tetragonal ordered Ta0.5Nb0.5Co3 in P4/mmm, tetragonal was studied in DFT-PBE, where its near-Fermi-level density of states (DOS, window half-width ≈ 0.2 eV) equals 0.915 states/eV per atom.
MnRu6Al in P4/mmm (on the lattice of MnNi6Al) was studied in DFT-PBE, where its calculated band gap equals 0.00 eV.
An atomically thin sheet of BiSbSeTe2 (in-plane uniaxial ε = +3.2%, ⊥ shortest lattice translation, other dimensions kept constant) was studied in DFT-PBEsol, where its CBM depth below vacuum equals 4.91 eV.
Within DFT-PBE, trigonal ZnSiN2 in P3m1, trigonal is found to have a K_0 of 166 GPa.
rhombohedral Ti3NbC4 in R-3m, rhombohedral was studied in MACE-MPA-0 (machine-learned potential), where its lowest optical phonon frequency at Γ (imaginary shown as negative) equals 146.6 cm⁻¹.
Within GFN1-xTB (tight binding), hexagonal NbWS4 in P-6m2, hexagonal (+1.5% biaxial strain in (0001), no Poisson relaxation) is found to have a calculated band gap of 0.00 eV.
monoclinic ordered Ge0.75Si0.25O2 in C2, monoclinic was studied in DFT-PBE, where its electron effective mass equals 0.52 m_0.
Within rev-vdW-DF2, trigonal Sn4C3Ge in P3m1, trigonal is found to have a near-Fermi-level density of states (DOS, window half-width ≈ 0.2 eV) of 0.214 states/eV per atom.
trigonal MgZn5O6 in P3m1, trigonal was studied in SCAN, where its calculated lowest direct band-gap energy E_dir equals 1.428 eV.
trigonal SiSe2 in P3121, trigonal was studied in DFT-r2SCAN, where its enthalpy of formation equals -0.38 eV/atom. Measurements on SiSe2 (phase not stated) find a formation enthalpy of -177.6 kJ/mol, or -0.6136 eV/atom (single crystal, 298.15 K, fluorine combustion calorimetry).
Within DFT-PBEsol, VWCN in P3m1 is found to have a calculated band gap of 0.00 eV.
Within DFT-PBEsol, tetragonal Au2ZnSiS4 in I-42m, tetragonal (pressure: 2 GPa) is found to have an electron effective mass of 0.09 m_0.
tetragonal SiZrO4 in I-4m2, tetragonal (biaxially strained by -2.4% in the (001) plane) was studied in DFT-PBE, where its lowest optical phonon frequency at Γ (imaginary shown as negative) equals 183.3 cm⁻¹.
trigonal CuGaS2 in P3m1, trigonal (-4.5% biaxial strain in (0001), no Poisson relaxation) was studied in PET-MAD-S 1.6 (machine-learned potential), where its energy relative to the unstrained structure equals 47.40 meV per atom and its mean in-plane stress σ_∥ (positive = tensile) equals -9.818 GPa.
Within DFT-PBEsol, PdTe2 in P-3m1 (-1% uniaxial strain along [1-100]) is found to have a lowest optical phonon frequency at Γ (imaginary shown as negative) of 74.83 cm⁻¹.
Within DFT (LDA), trigonal Pb3SSeTe in P3m1, trigonal (remark: doubtful: the gap is so narrow that the bands may be inverted) is found to have an electron effective mass of 0.10 m_0.
Within DFT-r2SCAN, hexagonal Hf6ReGa2 in P-62m, hexagonal is found to have a near-Fermi-level density of states (DOS, window half-width ≈ 0.2 eV) of 0.955 states/eV per atom.
tetragonal Cr8PdGe2Sb4 in I-42m, tetragonal was studied in DFT-PBE, where its enthalpy of formation equals 0.17 eV/atom.
Within DFT-PBE, orthorhombic NbV in Cmmm, orthorhombic (+2.4% biaxial strain in (010), no Poisson relaxation) is found to have a lowest optical phonon frequency at Γ (imaginary shown as negative) of 139.9 cm⁻¹.
Within AM05, monoclinic TiPt3Si4 in Pm, monoclinic (biaxially strained by -2.25% in the (001) plane) is found to have a calculated band gap of 0.00 eV.
Within SCAN, cubic ZrCo2 in Fd-3m, cubic is found to have a near-Fermi-level density of states (DOS, window half-width ≈ 0.2 eV) of 1.173 states/eV per atom.
orthorhombic TaAg in Cmmm, orthorhombic (constrained to the WAg lattice) was studied in RPBE, where its near-Fermi-level density of states (DOS, window half-width ≈ 0.2 eV) equals 0.682 states/eV per atom and its mean Fermi velocity ⟨v_F⟩ equals 5.796 10⁵ m/s.
Within DFT (LDA), an atomically thin sheet of ordered GaSe0.25S0.75 (-0.8% in-plane uniaxial strain perpendicular to the shortest lattice vector) is found to have an electron effective mass of 0.23 m_0.
Within DFT-PBEsol, hexagonal ordered Sn0.5Si0.5C in P63mc, hexagonal (shear strain of +3% between the [1-100] and [0001] directions) (remark: doubtful) is found to have an electron effective mass of 0.31 m_0.
omeiite (OsAs2) in Pnnm (+1% biaxial strain in the (010) plane) was studied in MACE-MPA-0 (machine-learned potential), where its energy relative to the unstrained structure equals 4.081 meV per atom and its mean in-plane stress σ_∥ (positive = tensile) equals 3.753 GPa.
Within PBE+D3(BJ), trigonal Se in P3121, trigonal (+2% biaxial strain in (0001), no Poisson relaxation) is found to have an energy relative to the unstrained structure of 2.241 meV per atom and a mean in-plane stress σ_∥ (positive = tensile) of 0.786 GPa.
Within DFT-PBE, CdZn3S3Se in Cm is found to have an average volume per atom of 22.4 Å^3/atom.
Within PBE+D3(BJ), rhombohedral GaP in R-3m, rhombohedral is found to have a calculated band gap of 0.80 eV. In the lab, GaP (phase not stated) shows a band gap of 2.3 eV (indirect, approximate).
trigonal Ag9Au5 in P3m1, trigonal was studied in vdW-DF-C09, where its near-Fermi-level density of states (DOS, window half-width ≈ 0.4 eV) equals 0.269 states/eV per atom.
Within DFT-r2SCAN, orthorhombic ordered PbZr0.5Ti0.5O3 in Pmm2, orthorhombic (starting from the Pm structure) is found to have a ΔE relative to Pmm2 of 0.00 meV per atom.
WSe2 in P63/mmc (on the lattice of WS2) was studied in DFT-r2SCAN, where its calculated band gap equals 0.77 eV. In experiments on unstrained WSe2 (P63/mmc), the band gap is 1.2 eV (indirect).
zinc blende SnC in F-43m, cubic was studied in optB88-vdW, where its electron effective mass equals 0.10 m_0.